compound, symmetry, case, theory, theoretical energy gap [eV]
Hf-Ag-Zn compound HfAgZn, -, "(10-10) slab, thickness ≈ 13 Å, indices referred to the ordered cell, Cd substituted for the outermost Ag", r2SCAN, 0.00
monoclinic AgLa2OP2(110), C2/m, 12.1 Å slab, HISS+SOC, 1.33
monoclinic NNbO3Zr(100), P21, 10.0 Å slab, r2SCAN, 2.94
monoclinic magnesium zinc oxide Mg3ZnO4, Cm, -, r2SCAN, 3.21
rhombohedral HNbPo2, R3m, "freestanding sheet, 3 monolayers", HSE06+D3, 1.16
tetragonal Mg-Ga-Al compound Mg5Ga4Al4, I4/m, -, HSE06, 0.00
trigonal Pt-Ni-Ag-Al compound Pt2NiAgAl6(11-20), P3m1, 6.3 Å slab, HSE06, 0.00
Sr2MgBi2, Cmc21, "(110) surface, 14.1 Å film", HSE06, 0.84
tetragonal magnesium silver aluminum selenide Mg2AgAlSe4(100), I-42m, 14.9 Å slab, HSE06, 2.00
monoclinic potassium silver indium chloride KAgInCl6(100), C2, 3.5 Å slab, r2SCAN+SOC, 0.00
tetragonal Nb-Ni-Al compound NbNi2Al5(100), I4/mmm, 3.9 Å slab, EV93, 0.00
Pb2AuI7, P-1, -, HISS, 1.84
monoclinic HfS2Se2V, C2/m, -, HISS, 0.00
orthorhombic francium rubidium bromide Fr4RbBr5(010), Immm, 7.3 Å slab, HSE06, 5.03
monoclinic MoS3SeV, Cm, -, rVV10, 0.00
BaSrIrAl, Cm, -, HSE06, 0.00